Relaxed structures from a DFT study of interstitial H near the interface of HfO2/SiO2 on Si0.75Ge0.25(001) strained to Si

They can include metastable forms and reference structures, such as a clean host or a free molecule. Learned potentials proposed many of the starting structures, and made any amorphous part.

A periodic cell (Ge22H5Hf33O130Si100, net moment 1 μB), relaxed in r2SCAN:
290
Lattice="10.8885 0 0 0 10.8885 0 1.0626 -0.3853 38.1647" pbc="T T T"
O 2.835 2.774 0.075
O 8.306 8.144 0.124
Si 4.042 3.87 0.218
Si 9.471 9.279 0.197
Si 1.587 1.757 0.326
Si 1.994 7.067 0.292
Si 4.063 9.4 0.278
Si 7.2 6.99 0.4
Si 7.496 1.812 0.485
Si 9.136 3.582 0.484
Ge 2.82 0.066 1.541
Si 0.238 8.147 1.496
Si 8.51 0.061 1.63
Si 5.669 2.785 1.604
Si 3.068 5.513 1.632
Ge 5.583 8.192 1.628
Ge 8.297 5.399 1.734
Ge 0.06 2.764 1.764
Si 4.285 1.389 2.935
Ge 1.554 4.221 2.989
Si 9.802 6.802 2.959
Si 1.51 9.531 2.967
Ge 7.014 9.628 2.965
Si 6.903 4.102 3.131
Si 4.329 6.814 3.103
Si 9.756 1.302 3.172
Ge 8.394 8.173 4.345
Si 5.607 0.059 4.369
Ge 2.922 2.747 4.357
Si 8.329 2.721 4.422
Si 0.2 5.517 4.427
Si 2.903 8.203 4.361
Si 0.247 -0.036 4.467
Si 5.641 5.484 4.514
Si 4.279 9.554 5.747
Si 1.578 1.373 5.801
Si 6.964 1.381 5.762
Si 4.251 4.114 5.785
Si 9.729 4.102 5.757
Si 7.038 6.843 5.819
Si 1.561 6.86 5.755
Si 9.732 9.528 5.776
Si 2.965 0.04 7.147
Ge 8.345 0.012 7.144
Si 11.071 2.734 7.148
Ge 5.6 2.734 7.16
Ge 2.897 5.487 7.167
Si 8.418 5.481 7.151
Si 5.654 8.219 7.154
Ge 11.062 8.155 7.172
Si 9.711 1.387 8.539
Si 1.496 4.118 8.533
Ge 6.997 4.161 8.527
Si 4.299 6.864 8.529
Ge 1.554 9.587 8.536
Si 4.261 1.374 8.577
Si 9.71 6.812 8.597
Si 6.99 9.556 8.574
Si 11.017 0.005 9.916
Si 2.865 2.767 9.857
Si 5.639 5.544 9.911
Si 8.349 8.192 9.947
Si 5.674 0.055 9.952
Ge 8.322 2.716 9.968
Si 11.076 5.458 9.953
Ge 2.945 8.197 9.954
H 5.434 2.955 10.358
Si 1.536 1.38 11.15
Si 4.478 3.913 11.181
Si 9.698 4.108 11.293
Si 1.596 6.775 11.32
Si 6.987 6.839 11.305
Si 4.373 9.561 11.294
Si 7.006 1.33 11.438
Si 9.713 9.516 11.358
Ge 2.966 0.104 12.527
Ge 11.051 2.65 12.559
Si 3.032 5.49 12.672
Ge 8.328 5.462 12.707
Si 11.124 8.147 12.694
Si 8.357 -0.056 12.809
Ge 5.68 8.188 12.762
Si 5.699 2.679 12.875
Ge 1.599 4.057 13.863
Si 1.65 9.586 13.888
Si 4.287 1.299 14.136
Si 9.771 1.3 14.078
Si 9.752 6.829 14.088
Si 7.003 4.099 14.214
Si 4.237 6.882 14.181
Ge 7.042 9.507 14.363
Si 10.954 5.197 15.232
Si 0.544 0.163 15.317
Si 2.633 2.488 15.254
Si 8.742 2.955 15.347
Si 3.253 8.74 15.367
Si 5.061 10.375 15.44
Si 5.843 5.757 15.472
Si 8.261 7.821 15.642
O 1.553 1.371 15.77
O 9.876 4.067 15.811
O 7.067 6.747 15.919
H 0.841 5.802 16.336
O 3.054 3.307 16.591
O 8.202 2.183 16.684
O 11.188 10.224 16.719
O 2.467 8.618 16.837
H 5.297 -0.094 16.852
O 5.105 5.414 16.886
O 8.911 8.072 17.134
Si 1.276 9.344 17.694
O 6.482 3.551 18.039
Si 2.595 3.371 18.139
Si 7.863 2.714 18.175
O 10.039 5.899 18.159
O 1.072 3.966 18.259
Si 5.316 4.646 18.284
Si 9.79 7.487 18.374
O 11.221 8.239 18.407
O 9.227 3.465 18.676
O 2.688 1.889 18.753
O 3.834 4.204 18.808
Si 10.506 4.485 18.823
O 1.97 10.252 18.841
O 7.441 1.503 19.134
O 5.953 5.567 19.456
Si 2.067 0.743 19.689
O 9 7.72 19.801
O 0.564 1.26 20.049
O 6.661 10.066 20.145
Si 7.526 0.542 20.418
O 10.726 4.743 20.393
O 9.122 0.25 20.601
O 2.925 0.557 21.041
Si 6.385 5.18 20.972
Si 10.387 1.023 21.216
O 7.828 4.522 21.246
Si 9.193 7.981 21.394
Hf 5.994 8.793 21.475
O 5.28 4.147 21.598
O 6.379 6.653 21.675
O 10.362 8.946 21.749
O 7.071 1.205 21.81
O 3.247 5.746 21.824
Hf 9.713 4.455 21.996
O 4.144 8.22 22.043
O 10.03 2.408 22.058
O 7.852 8.563 22.219
O 2.848 3.129 22.326
O 9.319 6.572 22.251
O 1.544 7.686 22.312
Si 3.884 4.354 22.352
O 11.04 0.271 22.498
Si 3.009 7.174 22.531
O 5.387 10.268 22.738
Hf 3.144 1.022 22.951
O 11.288 4.804 23.31
Hf 0.689 9.223 23.287
Hf 7.576 6.627 23.498
O 2.58 9.943 23.452
Hf 6.574 0.839 23.698
O 4.898 1.948 23.745
O 1.586 1.802 23.896
O 3.834 4.588 24.01
O 6.464 4.998 23.98
Hf 10.43 1.528 24.119
O 8.855 4.854 24.114
O 8.404 1.972 24.166
O 3.341 7.196 24.206
O 5.874 7.606 24.203
Hf 1.841 3.817 24.335
Hf 4.433 9.182 24.288
O 11.457 7.817 24.821
Hf 10.424 6.023 24.895
O 10.629 10.59 24.894
O 8.724 7.443 24.951
Hf 5.033 5.912 25.144
O 6.214 10.136 25.053
O 3.71 0.326 25.217
Hf 7.497 3.596 25.173
O 10.993 3.061 25.418
O 1.374 5.469 25.629
O 6.576 1.66 25.707
Hf 4.536 2.188 25.881
O 2.711 2.999 26.06
O 5.582 4 26.09
Hf 2.15 7.305 26.17
O 3.709 8.761 26.19
O 6.693 6.26 26.483
O 3.753 6.011 26.668
O 8.596 9.758 26.683
O 9.783 5.983 26.769
Hf 6.812 -0.257 26.918
Hf 8.291 7.575 26.945
Hf 10.515 10.408 26.949
O 1.448 0.763 27.007
O 1.274 9.108 27.027
O 7.99 3.745 27.065
Hf 3.013 10.462 27.063
O 9.916 1.44 27.191
Hf 0.931 2.703 27.316
O 4.684 0.878 27.511
O 6.486 8.803 27.716
Hf 6.502 4.903 28.051
O 1.938 6.891 28.23
O 9.966 7.933 28.18
O 7.259 1.12 28.351
O 10.383 3.901 28.36
Hf 8.869 2.483 28.536
O 2.233 3.778 28.477
O 4.897 3.656 28.611
Hf 3.372 5.458 28.652
O 8.015 6.16 28.707
Hf 9.948 5.841 28.91
O 5.217 6.375 29.006
O 2.763 9.709 29.025
O 10.612 10.322 29.032
Hf 0.826 8.499 29.136
Hf 5.59 1.868 29.361
O 0.915 1.854 29.504
Hf 5.756 8.315 29.546
O 7.291 3.457 29.56
O 5.401 10.472 29.817
O 3.72 1.495 30.052
O 11.061 6.924 30.272
O 9.269 1.869 30.431
Hf 2.347 2.956 30.357
O 2.895 5.1 30.538
O 7.373 8.192 30.523
Hf 10.89 0.477 30.742
Hf 3.598 10.35 30.677
O 9.527 4.655 30.89
O 4.392 8.457 31.045
O 0.91 9.349 31.044
O 5.841 2.493 31.393
Hf 7.919 3.231 31.551
O 1.937 0.844 31.756
O 1.043 3.675 31.808
Si 10.564 4.492 32.109
Si 7.7 8.391 32.093
O 3.49 3.366 32.227
O 7.061 4.917 32.224
Hf 11.153 7.856 32.297
O 9.87 0.08 32.433
O 2.38 7.199 32.415
O 9.16 7.829 32.359
O 7.451 9.939 32.466
Hf 2.501 5.171 32.615
Si 4.821 2.588 32.668
O 7.794 1.692 32.783
O 11.222 5.8 32.778
O 6.486 7.578 32.907
O 3.201 9.825 32.856
O 4.252 1.104 33.039
Si 8.396 0.233 33.076
Si 2.738 0.463 33.145
O 4.71 5.93 33.092
Hf 4.042 7.938 33.115
O 9.739 3.575 33.206
Si 6.36 5.925 33.239
O 5.43 3.31 33.999
O 11.185 8.712 34.086
O 1.911 0.77 34.461
O 2.425 5.177 34.577
O 8.249 0.051 34.7
O 7.171 5.826 34.653
Si 9.962 3.423 34.869
O 3.402 7.592 34.971
O 11.49 2.875 35.203
O 8.77 2.495 35.408
O 9.623 4.903 35.41
O 9.245 7.459 35.391
O 3.472 2.534 35.474
Si 5.099 2.788 35.525
Si 10.744 8.128 35.516
Si 1.94 1.954 35.579
Si 8.475 6.05 35.609
Si 2.424 6.43 35.596
Si 7.788 1.227 35.707
O 6.176 1.553 35.659
O 11.805 6.962 35.876
O 5.435 3.784 36.774
O 10.804 9.204 36.763
O 1.844 1.267 37.043
O 2.833 5.859 37.066
O 7.862 5.976 37.111
O 8.11 0.766 37.212
H 5.778 9.588 37.236
H 10.698 3.634 37.332
O 4.013 7.915 37.966

A periodic cell (Ge22H5Hf33O130Si100, net moment 1 μB), relaxed in r2SCAN:
290
Lattice="10.8885 0 0 0 10.8885 0 1.0626 -0.3853 38.1647" pbc="T T T"
O 2.84 2.765 0.078
O 8.309 8.133 0.128
Si 4.045 3.864 0.223
Si 9.472 9.271 0.202
Si 1.591 1.749 0.327
Si 1.995 7.057 0.294
Si 4.068 9.388 0.279
Si 7.202 6.979 0.402
Si 7.5 1.801 0.486
Si 9.14 3.57 0.485
Ge 2.824 0.056 1.539
Si 0.24 8.137 1.498
Si 8.51 0.05 1.636
Si 5.674 2.774 1.604
Si 3.065 5.506 1.639
Ge 5.585 8.179 1.63
Ge 8.3 5.387 1.733
Ge 0.064 2.753 1.764
Si 4.293 1.375 2.933
Ge 1.553 4.21 2.997
Si 9.805 6.788 2.959
Si 1.515 9.521 2.967
Ge 7.016 9.611 2.969
Si 6.909 4.089 3.132
Si 4.33 6.806 3.11
Si 9.762 1.293 3.174
Ge 8.398 8.154 4.346
Si 5.609 0.042 4.37
Ge 2.932 2.735 4.352
Si 8.338 2.712 4.425
Si 0.195 5.506 4.434
Si 2.905 8.2 4.368
Si 5.644 5.47 4.512
Si 0.254 10.841 4.468
Si 1.588 1.367 5.795
Si 6.971 1.365 5.754
Si 4.251 4.104 5.785
Si 9.723 4.096 5.777
Si 7.036 6.825 5.822
Si 1.56 6.853 5.755
Si 9.736 9.514 5.771
Si 4.279 9.551 5.763
Ge 8.353 -0.002 7.133
Si 0.207 2.732 7.143
Ge 5.607 2.716 7.144
Si 2.96 0.042 7.164
Ge 2.9 5.483 7.161
Si 8.396 5.466 7.177
Ge 11.061 8.144 7.172
Si 5.65 8.196 7.155
Si 9.751 1.36 8.508
Si 1.527 4.106 8.541
Si 4.316 6.824 8.538
Ge 1.567 9.561 8.54
Si 4.285 1.372 8.585
Ge 6.991 4.107 8.554
Si 9.712 6.796 8.601
Si 7.006 9.526 8.556
Si 5.675 0.009 9.924
Si 11.036 -0.005 9.909
Ge 8.371 2.671 9.939
Si 2.923 2.791 9.891
Si 5.613 5.466 9.948
Si 11.077 5.441 9.954
Ge 2.954 8.167 9.953
Si 8.348 8.175 9.952
Si 1.545 1.392 11.135
Si 4.241 4.147 11.344
Si 9.682 4.106 11.295
Si 1.536 6.815 11.328
Si 6.973 6.816 11.301
Si 4.362 9.554 11.29
Si 7.022 1.289 11.375
Si 9.688 9.541 11.353
H 6.667 3.591 11.587
Ge 2.968 0.121 12.513
Ge 11.049 2.656 12.55
Si 5.726 2.831 12.68
Ge 8.328 5.477 12.725
Si 2.939 5.554 12.712
Si 11.089 8.191 12.687
Si 8.339 -0.04 12.816
Ge 5.673 8.188 12.754
Ge 1.55 4.071 13.891
Si 1.651 9.601 13.874
Si 4.32 1.342 14.064
Si 9.766 1.321 14.076
Si 9.746 6.855 14.093
Si 6.984 4.12 14.22
Si 4.228 6.91 14.193
Ge 7.026 9.518 14.358
Si 2.657 2.512 15.226
Si 10.916 5.21 15.249
Si 0.555 0.179 15.303
Si 8.711 2.964 15.348
Si 3.256 8.771 15.361
Si 5.047 10.423 15.406
Si 5.827 5.771 15.478
Si 8.249 7.837 15.641
O 1.595 1.371 15.73
O 9.817 4.099 15.823
O 7.046 6.771 15.911
H 0.805 5.818 16.35
O 3.072 3.306 16.581
O 8.188 2.177 16.684
O 11.194 10.256 16.714
H 5.293 -0.03 16.811
O 2.469 8.649 16.83
O 5.093 5.435 16.896
O 8.897 8.078 17.136
Si 1.273 9.364 17.688
O 6.478 3.564 18.029
Si 2.595 3.373 18.126
Si 7.856 2.72 18.172
O 1.07 3.968 18.239
O 10.036 5.907 18.169
Si 5.31 4.654 18.286
Si 9.786 7.497 18.371
O 11.216 8.252 18.387
O 2.682 1.892 18.741
O 9.224 3.468 18.668
O 3.828 4.206 18.805
Si 10.505 4.486 18.817
O 1.96 10.258 18.849
O 7.429 1.519 19.143
O 5.948 5.57 19.46
Si 2.066 0.753 19.689
O 9.002 7.734 19.8
O 0.565 1.278 20.055
O 6.663 10.075 20.147
Si 7.526 0.551 20.42
O 10.732 4.732 20.388
O 9.124 0.263 20.593
O 2.928 0.57 21.039
Si 6.385 5.185 20.974
Si 10.386 1.033 21.217
O 7.83 4.528 21.244
Si 9.194 7.989 21.394
Hf 5.996 8.8 21.475
O 5.282 4.151 21.602
O 6.381 6.658 21.675
O 10.363 8.953 21.75
O 7.075 1.209 21.816
O 3.249 5.752 21.824
Hf 9.717 4.462 21.993
O 4.145 8.226 22.043
O 10.027 2.415 22.064
O 9.321 6.578 22.247
O 7.853 8.57 22.22
O 2.848 3.136 22.329
O 1.546 7.692 22.311
Si 3.885 4.36 22.354
O 11.037 0.277 22.498
Si 3.01 7.18 22.531
O 5.388 10.274 22.74
Hf 3.146 1.029 22.95
O 11.29 4.81 23.309
Hf 0.69 9.229 23.287
Hf 7.578 6.633 23.498
O 2.581 9.95 23.451
Hf 6.575 0.844 23.702
O 4.899 1.953 23.748
O 1.587 1.807 23.895
O 3.835 4.595 24.012
O 6.466 5.003 23.98
Hf 10.43 1.533 24.12
O 8.856 4.859 24.114
O 8.405 1.976 24.171
O 3.342 7.202 24.206
O 5.875 7.611 24.204
Hf 1.842 3.821 24.335
Hf 4.434 9.188 24.289
O 11.459 7.822 24.821
Hf 10.425 6.027 24.896
O 10.631 10.594 24.894
O 8.726 7.448 24.951
Hf 5.035 5.917 25.145
O 6.216 10.14 25.055
O 3.712 0.329 25.219
Hf 7.499 3.601 25.173
O 10.995 3.067 25.419
O 1.375 5.473 25.629
O 6.577 1.664 25.71
Hf 4.538 2.192 25.884
O 2.712 3.003 26.06
O 5.583 4.004 26.09
Hf 2.151 7.309 26.171
O 3.711 8.765 26.191
O 6.695 6.263 26.483
O 3.755 6.016 26.668
O 8.597 9.761 26.685
O 9.785 5.986 26.77
Hf 6.813 -0.255 26.92
Hf 8.292 7.578 26.946
Hf 10.516 10.411 26.949
O 1.45 0.766 27.008
O 1.275 9.111 27.029
O 7.991 3.748 27.066
Hf 3.014 10.465 27.065
O 9.918 1.444 27.192
Hf 0.933 2.706 27.317
O 4.686 0.879 27.513
O 6.489 8.805 27.717
Hf 6.504 4.906 28.051
O 1.939 6.894 28.231
O 9.967 7.935 28.182
O 7.261 1.122 28.353
O 10.384 3.904 28.361
Hf 8.871 2.486 28.537
O 2.235 3.78 28.478
O 4.898 3.656 28.61
Hf 3.372 5.461 28.651
O 8.016 6.162 28.708
Hf 9.949 5.844 28.911
O 5.217 6.376 29.007
O 2.764 9.711 29.026
O 10.613 10.324 29.033
Hf 0.827 8.502 29.137
Hf 5.592 1.87 29.362
O 0.917 1.857 29.505
Hf 5.758 8.316 29.547
O 7.292 3.459 29.561
O 5.404 10.472 29.818
O 3.722 1.496 30.054
O 11.062 6.926 30.273
O 9.271 1.871 30.432
Hf 2.349 2.958 30.358
O 2.898 5.101 30.538
O 7.374 8.19 30.525
Hf 10.892 0.479 30.743
Hf 3.601 10.351 30.678
O 9.528 4.657 30.892
O 4.394 8.458 31.046
O 0.909 9.35 31.046
O 5.842 2.495 31.395
Hf 7.92 3.233 31.552
O 1.939 0.845 31.757
O 1.045 3.677 31.808
Si 10.566 4.493 32.111
Si 7.7 8.392 32.094
O 3.491 3.368 32.228
O 7.062 4.919 32.224
Hf 11.153 7.857 32.299
O 9.871 0.081 32.433
O 2.381 7.201 32.416
O 9.161 7.83 32.361
O 7.451 9.94 32.463
Hf 2.502 5.172 32.615
Si 4.823 2.589 32.67
O 7.795 1.694 32.784
O 11.223 5.801 32.78
O 6.488 7.579 32.91
O 3.202 9.825 32.856
O 4.253 1.105 33.039
Si 8.397 0.234 33.075
Si 2.739 0.464 33.145
O 4.712 5.931 33.093
Hf 4.042 7.939 33.117
O 9.742 3.574 33.208
Si 6.361 5.926 33.241
O 5.431 3.309 34.002
O 11.186 8.711 34.09
O 1.913 0.77 34.462
O 2.426 5.176 34.577
O 8.249 0.049 34.699
O 7.172 5.825 34.654
Si 9.964 3.421 34.87
O 3.403 7.589 34.973
O 11.493 2.873 35.205
O 8.773 2.492 35.41
O 9.625 4.901 35.412
O 9.246 7.456 35.394
O 3.474 2.533 35.477
Si 5.101 2.787 35.528
Si 10.745 8.125 35.519
Si 1.942 1.953 35.581
Si 8.476 6.047 35.61
Si 2.425 6.427 35.598
Si 7.791 1.224 35.708
O 6.178 1.552 35.663
O 11.806 6.959 35.878
O 5.436 3.782 36.78
O 10.805 9.199 36.769
O 1.847 1.263 37.044
O 2.833 5.852 37.067
O 7.862 5.97 37.112
O 8.114 0.758 37.211
H 5.785 9.575 37.238
H 10.701 3.623 37.332
O 4.016 7.904 37.968

A periodic cell (Ge22H5Hf33O130Si100, net moment 1 μB), relaxed in r2SCAN:
290
Lattice="10.8885 0 0 0 10.8885 0 1.0626 -0.3853 38.1647" pbc="T T T"
O 2.856 2.759 0.072
O 8.325 8.129 0.123
Si 4.06 3.858 0.216
Si 9.488 9.266 0.195
Si 1.606 1.744 0.319
Si 2.011 7.051 0.287
Si 4.084 9.383 0.273
Si 7.217 6.975 0.395
Si 7.515 1.796 0.479
Si 9.157 3.566 0.478
Ge 2.84 0.051 1.532
Si 0.257 8.133 1.491
Si 8.527 0.045 1.629
Si 5.69 2.769 1.599
Si 3.082 5.498 1.633
Ge 5.602 8.175 1.625
Ge 8.316 5.383 1.725
Ge 0.08 2.748 1.758
Si 4.308 1.369 2.927
Ge 1.571 4.201 2.991
Si 9.823 6.783 2.952
Si 1.534 9.515 2.961
Ge 7.035 9.606 2.963
Si 6.928 4.084 3.124
Si 4.349 6.799 3.101
Si 9.78 1.286 3.167
Ge 8.418 8.15 4.342
Si 5.627 0.036 4.364
Ge 2.945 2.724 4.352
Si 8.358 2.706 4.417
Si 0.215 5.5 4.427
Si 2.925 8.192 4.36
Si 5.665 5.465 4.505
Si 0.272 10.835 4.462
Si 6.99 1.361 5.743
Si 1.579 6.847 5.746
Si 1.604 1.351 5.8
Si 4.268 4.101 5.774
Si 9.748 4.086 5.768
Si 7.059 6.819 5.816
Si 4.302 9.539 5.755
Si 9.755 9.512 5.768
Ge 8.369 -0.004 7.132
Si 0.222 2.722 7.145
Ge 5.621 2.712 7.131
Si 2.982 0.017 7.164
Ge 2.918 5.478 7.156
Si 8.43 5.462 7.167
Ge 11.082 8.137 7.17
Si 5.675 8.189 7.152
Si 9.753 1.362 8.515
Si 1.544 4.101 8.532
Ge 7.01 4.11 8.524
Si 4.329 6.825 8.53
Si 4.308 1.358 8.568
Si 9.743 6.79 8.603
Ge 1.583 9.541 8.553
Si 7.024 9.525 8.554
Si 5.706 0.02 9.921
Si 11.052 -0.01 9.911
Ge 8.365 2.688 9.936
Si 2.95 2.781 9.867
Si 5.647 5.475 9.923
Si 8.375 8.175 9.946
Si 11.127 5.444 9.966
Ge 2.972 8.132 9.992
Si 1.562 1.394 11.123
Si 4.341 4.077 11.288
Si 9.693 4.116 11.264
Si 6.988 6.832 11.291
Si 4.378 9.57 11.277
Si 7.036 1.309 11.387
Si 1.631 6.722 11.387
Si 9.734 9.514 11.354
Ge 2.965 0.115 12.509
Ge 11.028 2.645 12.515
Si 5.688 2.724 12.717
Ge 8.337 5.478 12.697
Si 11.146 8.141 12.687
Ge 5.695 8.223 12.744
Si 8.37 -0.048 12.809
Si 3.213 5.313 12.991
Ge 1.456 4.051 13.901
H 4.16 4.429 13.913
Si 1.636 9.615 13.876
Si 4.277 1.393 14.048
Si 9.76 1.337 14.077
Si 6.945 4.124 14.141
Si 9.731 6.876 14.078
Si 4.264 7.03 14.244
Ge 7.027 9.546 14.366
Si 2.598 2.518 15.234
Si 10.86 5.226 15.249
Si 0.534 0.182 15.314
Si 8.664 2.988 15.319
Si 3.261 8.861 15.377
Si 5.056 10.506 15.401
Si 5.843 5.808 15.463
Si 8.255 7.854 15.646
O 1.605 1.329 15.777
O 9.751 4.128 15.822
O 7.115 6.728 15.933
H 0.775 5.811 16.342
O 3.047 3.319 16.575
O 8.135 2.201 16.654
O 11.16 10.235 16.709
H 5.324 0.06 16.8
O 2.479 8.691 16.842
O 5.113 5.423 16.871
O 8.917 8.109 17.132
Si 1.262 9.378 17.692
Si 2.578 3.397 18.119
O 6.448 3.55 18.062
Si 7.836 2.72 18.158
O 1.048 3.979 18.227
O 10.018 5.918 18.166
Si 5.298 4.666 18.276
Si 9.788 7.509 18.37
O 11.227 8.249 18.396
O 9.206 3.471 18.646
O 2.679 1.922 18.752
O 3.806 4.245 18.79
Si 10.483 4.492 18.805
O 1.933 10.29 18.847
O 7.442 1.499 19.117
O 5.938 5.588 19.448
Si 2.054 0.78 19.689
O 9 7.748 19.797
O 11.444 1.308 20.057
O 6.662 10.073 20.139
Si 7.525 0.55 20.408
O 10.713 4.73 20.377
O 9.122 0.264 20.597
O 2.918 0.581 21.035
Si 6.378 5.194 20.959
Si 10.38 1.043 21.217
O 7.822 4.537 21.234
Si 9.189 7.997 21.391
Hf 5.992 8.802 21.468
O 5.275 4.16 21.588
O 6.376 6.665 21.669
O 7.067 1.215 21.801
O 3.242 5.76 21.819
O 10.357 8.96 21.753
Hf 9.707 4.467 21.987
O 4.141 8.232 22.042
O 10.016 2.422 22.068
O 9.316 6.584 22.241
O 7.847 8.575 22.218
O 2.843 3.144 22.324
Si 3.881 4.367 22.346
O 1.541 7.7 22.308
O 11.038 0.286 22.494
Si 3.004 7.186 22.527
O 5.384 10.279 22.731
Hf 3.14 1.035 22.945
O 11.285 4.816 23.301
Hf 0.687 9.238 23.284
O 2.579 9.957 23.447
Hf 7.573 6.637 23.491
Hf 6.571 0.85 23.689
O 4.896 1.959 23.74
O 1.583 1.814 23.892
O 3.833 4.602 24.004
O 6.462 5.006 23.973
Hf 10.427 1.54 24.117
O 8.852 4.863 24.108
O 8.4 1.979 24.165
O 3.337 7.207 24.202
O 5.872 7.614 24.2
Hf 1.839 3.829 24.327
Hf 4.432 9.193 24.281
O 11.455 7.828 24.817
Hf 10.423 6.032 24.888
O 8.723 7.451 24.944
O 10.629 10.6 24.889
O 6.216 10.145 25.044
Hf 5.032 5.921 25.139
O 3.712 0.334 25.214
Hf 7.495 3.605 25.167
O 10.992 3.074 25.414
O 1.373 5.479 25.622
O 6.573 1.668 25.702
Hf 4.535 2.195 25.877
O 2.71 3.01 26.053
O 5.581 4.009 26.085
Hf 2.15 7.314 26.164
O 3.71 8.77 26.185
O 6.695 6.266 26.477
O 3.753 6.02 26.662
O 8.598 9.764 26.677
O 9.783 5.99 26.763
Hf 6.813 -0.251 26.909
Hf 8.292 7.581 26.939
Hf 10.516 10.415 26.943
O 1.45 0.771 27.002
O 1.275 9.115 27.024
O 7.99 3.751 27.059
Hf 3.015 10.469 27.059
O 9.919 1.448 27.184
Hf 0.934 2.711 27.309
O 4.686 0.884 27.508
O 6.489 8.809 27.709
Hf 6.504 4.908 28.045
O 1.938 6.897 28.225
O 9.967 7.938 28.176
O 7.262 1.125 28.343
O 10.385 3.907 28.354
Hf 8.872 2.488 28.529
O 2.236 3.784 28.472
O 4.899 3.659 28.606
Hf 3.372 5.466 28.645
O 8.017 6.164 28.703
Hf 9.949 5.847 28.904
O 5.218 6.38 29
O 2.765 9.713 29.021
O 10.614 10.328 29.027
Hf 0.827 8.504 29.131
Hf 5.594 1.872 29.355
O 0.92 1.86 29.5
Hf 5.762 8.319 29.54
O 7.294 3.461 29.555
O 5.406 10.474 29.811
O 3.725 1.497 30.048
O 11.063 6.928 30.267
O 9.273 1.872 30.424
Hf 2.354 2.96 30.35
O 2.901 5.103 30.532
O 7.378 8.193 30.518
Hf 10.895 0.482 30.736
Hf 3.604 10.352 30.672
O 9.532 4.657 30.888
O 4.399 8.459 31.04
O 0.913 9.352 31.039
O 5.847 2.494 31.388
Hf 7.924 3.233 31.545
O 1.943 0.845 31.752
O 1.05 3.677 31.802
Si 10.571 4.492 32.105
Si 7.705 8.394 32.087
O 3.497 3.369 32.222
O 7.069 4.919 32.219
Hf 11.158 7.857 32.291
O 9.876 0.084 32.427
O 2.387 7.201 32.411
O 9.166 7.834 32.356
O 7.456 9.943 32.457
Hf 2.507 5.173 32.608
Si 4.828 2.589 32.663
O 7.8 1.696 32.78
O 11.228 5.802 32.773
O 6.494 7.581 32.904
O 3.208 9.825 32.851
O 4.258 1.105 33.033
Si 8.402 0.235 33.069
Si 2.744 0.464 33.139
O 4.719 5.931 33.088
Hf 4.048 7.939 33.109
O 9.75 3.573 33.203
Si 6.368 5.927 33.235
O 5.438 3.308 33.995
O 11.195 8.709 34.084
O 1.92 0.768 34.457
O 2.434 5.174 34.57
O 7.181 5.826 34.648
O 8.257 0.047 34.692
Si 9.973 3.42 34.864
O 3.411 7.589 34.968
O 11.502 2.872 35.201
O 8.784 2.49 35.406
O 9.633 4.899 35.407
O 9.256 7.455 35.389
O 3.484 2.531 35.473
Si 5.111 2.784 35.522
Si 10.756 8.122 35.513
Si 1.951 1.951 35.576
Si 8.485 6.046 35.603
Si 2.435 6.426 35.591
Si 7.801 1.222 35.702
O 6.188 1.55 35.657
O 11.816 6.957 35.875
O 5.448 3.779 36.773
O 10.818 9.197 36.762
O 1.858 1.261 37.039
O 2.846 5.849 37.06
O 7.873 5.968 37.106
O 8.125 0.754 37.206
H 5.8 9.569 37.23
H 10.721 3.618 37.327
O 4.035 7.896 37.964
